DFT results

reaction AlH3(N(CH3)3)* → AlH3* + N(CH3)3* on Al/Co-terminated CoAl(110) precovered with 3.3 PF3 per nm², cell cross-section 0.91 nm^2 by r²SCAN+rVV10//rev-vdW-DF2 (remark: the same calculation in rev-vdW-DF2 missed its lab check on clean surfaces' barriers; no saddle, and the path may rise further; the slab's lower magnetic state isn't used) → activation energy along the proposed path, from the adsorbed reactant 1.20 eV, apparent barrier along the proposed path, referenced to the gas-phase reactant -2.72 eV
reaction Cu(hfac)(vtms)* → Cu(hfac)* + vtms* on Al-terminated θ-CuAl2(001) precovered with 5.5 C2H5 per nm², 1.83 nm² cell, hfac: hexafluoroacetylacetonate, vtms: vinyltrimethylsilane, SiC5H12 by rev-vdW-DF2 (remark: this method missed its lab check on clean surfaces' barriers; the surface itself rearranges; it may split as it lands; no saddle was found on the path) → activation energy along the proposed path, from the adsorbed reactant 1.22 eV
Ni(CO)₄ dissociation into Ni(CO)₃ and CO on the Ni-terminated (100) surface of δ-Ni₂Si (lattice axes b < a < c) by optB88-vdW//rev-vdW-DF2 (remark: the same calculation in rev-vdW-DF2 missed its lab check; it probably has a faster way to split; no saddle, as the path falls straight to the products) → activation energy along the proposed path, from the adsorbed reactant 0.21 eV, apparent barrier along the proposed path, referenced to the gas-phase reactant -1.88 eV
the reaction AlH(CH3)2* → AlH(CH3)* + CH3* on Al/Rh-terminated RhAl(110) precovered with 5.9 Cl per nm², 1.01 nm² cell by rev-vdW-DF2 (remark: this method missed its lab check on clean surfaces' barriers; a bond is so stretched that an adsorbate may be little more than its pieces; the layer rearranges into a higher form than its reference, and a lower one may exist; it may split as it lands; no saddle, and the path may rise further) → activation energy along the proposed path, from the adsorbed reactant 0.37 eV
the reaction Al(CH3CH(CH2)CH3)3I* → Al(CH3CH(CH2)CH3)2I* + CH3CH(CH2)CH3* on Al/Cu-terminated η2-CuAl(001) (axes b < c < a) by RPBE//rev-vdW-DF2 (remark: no saddle was found on the path) → activation energy along the proposed path, from the adsorbed reactant 0.24 eV
HCOOH* → COOH* + H* step on ruthenium(101̄5) carrying 2.4 preadsorbed N,N'-dimethylacetamidinate (Me-amd) ligands per nm², 1.69 nm² cell, Me-amd: N,N'-dimethylacetamidinate by rev-vdW-DF2 (remark: this method missed its lab check on clean surfaces' barriers; no saddle, as the path falls straight to the products) → activation energy along the proposed path, from the adsorbed reactant 0.10 eV, height of the proposed path's energy maximum above the individually adsorbed products 1.12 eV
the reaction MoO2I2* → MoO2I* + I* on Mo(110) precovered with 3.6 C2H5 per nm², 1.12 nm² cell by r²SCAN+rVV10//rev-vdW-DF2 (remark: the same calculation in rev-vdW-DF2 missed its lab check on clean surfaces' barriers; the layer rearranges into a higher form than its reference, and a lower one may exist; no saddle, as the path falls straight to the products) → activation energy along the proposed path, from the adsorbed reactant 0.08 eV, apparent barrier along the proposed path, referenced to the gas-phase reactant -5.61 eV
conversion of Ni(CH₃N(CH₂)CH₂CH₂N(CH₃)CH₃) to Ni plus CH₃N(CH₂)CH₂CH₂N(CH₃)CH₃ (all adsorbed) on a NiAl(100) slab terminated by Al atoms by optB88-vdW//rev-vdW-DF2 (remark: the same calculation in rev-vdW-DF2 missed its lab check; the barrier may be far too high, as the top wasn't joined to the reactant; no saddle, as the path falls straight to the products) → activation energy along the proposed path, from the adsorbed reactant 0.68 eV
reaction Ru(CO)2* → Ru(CO)* + CO* on Ru/Si-terminated CsCl-type RuSi(110) precovered with 8.2 SiCl per nm², cell cross-section 0.97 nm^2 by RPBE//rev-vdW-DF2 (remark: the surface itself rearranges; the layer rearranges into a higher form than its reference, and a lower one may exist; the layer has a lower arrangement that the search missed; the barrier may be too high, as the path starts above the reactants' lowest state; the search may have missed a lower arrangement of the layer; the layer is metastable; no saddle was found on the path) → activation energy along the proposed path, from the adsorbed reactant 0.69 eV
the reaction Al(CH3)2Cl* → Al(CH3)2* + Cl* on Al-terminated RuAl(100) precovered with 3.1 (Cp) per nm², 1.61 nm² cell by rev-vdW-DF2 (remark: this method missed its lab check on clean surfaces' barriers; the barrier may be far too high, as the top wasn't joined to the reactant; no saddle, as the path falls straight to the products) → activation energy along the proposed path, from the adsorbed reactant 0.63 eV
reaction W(CH3C(CH2)(CH3)N)((CH3)3CN)(N(CH3)2)2* → W((CH3)3CN)(N(CH3)2)2* + CH3C(CH2)(CH3)N* on W(110) by RPBE//rev-vdW-DF2 (remark: the barrier may be far too high, as the top wasn't joined to the reactant; no saddle, as the path falls straight to the products) → activation energy along the proposed path, from the adsorbed reactant 0.82 eV
MoF₆(ads) → MoF₅(ads) + F(ads) on tetragonal MoSi₂(112) (Si termination, F precoverage 14.5 nm⁻²), cell cross-section 1.24 nm^2 by optB88-vdW//rev-vdW-DF2 (remark: the same calculation in rev-vdW-DF2 missed its lab check on clean surfaces' barriers; the surface itself rearranges; the layer rearranges into a lower form than its reference; it may split as it lands; the layer has a lower arrangement that the search missed; counts from the reactant's rearranged layer; the top may be too high, as its layer is in a higher form than the reactant's; may include a further rebuilding of the surface; no saddle was found on the path) → activation energy along the proposed path, from the adsorbed reactant 0.09 eV
SiI₃(ads) → SiI₂(ads) + I(ads) on CoSi₂(110) with mixed Co/Si termination by r²SCAN+rVV10//rev-vdW-DF2 (remark: the same calculation in rev-vdW-DF2 missed its lab check; no saddle, as the path falls straight to the products; the top lies below the separated reactants or products) → activation energy along the proposed path, from the adsorbed reactant -0.02 eV
reaction Ir(MeCp)(cod)* → Ir(cod)* + (MeCp)* on Ir(211) precovered with 7.7 CO per nm², 1.82 nm² cell, cod: 1,5-cyclooctadiene by optB88-vdW//rev-vdW-DF2 (remark: the same calculation in rev-vdW-DF2 missed its lab check on clean surfaces' barriers; no saddle, and the path may rise further) → activation energy along the proposed path, from the adsorbed reactant 1.16 eV, apparent barrier along the proposed path, referenced to the gas-phase reactant -0.25 eV